DFT results

Q: What does r²SCAN+rVV10 give for the reaction MoCl5 → MoCl4* + Cl* at a full inhibitor layer of butanethiol (bound by BuSH → C4H9S* + ½ H2; 5.9 per nm²) on pristine Cu(100) (A = 1.01 nm² per cell) (remark: an unconfirmed saddle)?
A: The reacting Mo-Cl distance at the transition state is 2.67 Å and the reacting Cl-Cu distance at the transition state is 2.99 Å.

Q: What does r²SCAN+rVV10 give for the reaction MoCl5 → MoCl4* + Cl* at a full inhibitor layer of butanethiol (bound by BuSH → C4H9S* + ½ H2; 5.4 per nm²) on bare Pt(111) (1.67 nm² cell) (remark: an unconfirmed saddle; includes a rearrangement of the surface; the inhibitors move aside, over an unknown barrier)?
A: The reacting Mo-Cl distance at the transition state is 3.24 Å, the reacting Mo-Pt distance at the transition state is 2.70 Å and the reacting Cl-Pt distance at the transition state is 2.32 Å.

Q: What does r²SCAN+rVV10 give for the reaction MoCl5 → MoCl4* + Cl* at a full inhibitor layer of FC6H4NH2 (bound by FC6H4NH2 → C6H5NF* + ½ H2; 2.7 per nm²), less one molecule per cell, on pristine W(110) (A = 1.48 nm² per cell) (remark: the inhibitors move aside, over an unknown barrier)?
A: The reacting Mo-Cl distance at the transition state is 3.28 Å, the reacting Mo-W distance at the transition state is 2.90 Å and the reacting Cl-W distance at the transition state is 2.67 Å.

Task: estimate the r²SCAN+rVV10 result for the reaction MoCl5 → MoCl4* + Cl* at a full inhibitor layer of iodoethane (bound by EtI → C2H5* + I*; 1.7 per nm²), less one molecule per cell, on clean TiN(100) (A = 1.78 nm² per cell) (remark: an unconfirmed saddle; its electronic state is in doubt; the inhibitors move aside, over an unknown barrier).
Answer: reacting Mo-Cl distance at the transition state 3.35 Å and reacting Cl-Ti distance at the transition state 2.47 Å

Task: estimate the r²SCAN+rVV10 result for the reaction MoCl5 → MoCl4* + Cl* at a full inhibitor layer of butanethiol (bound by BuSH → C4H9S* + ½ H2; 7.0 per nm²), less one molecule per cell, on pristine Rh(111) (A = 0.99 nm² per cell) (remark: an inhibitor lifts off the surface, over an unknown barrier; includes a rearrangement of the surface; r2SCAN+rVV10's magnetism here may be an artefact; the inhibitors move aside, over an unknown barrier; the reference layer relaxed to a lower form).
Answer: reacting Mo-Cl distance at the transition state 2.95 Å, reacting Mo-Rh distance at the transition state 2.56 Å and reacting Cl-Rh distance at the transition state 2.41 Å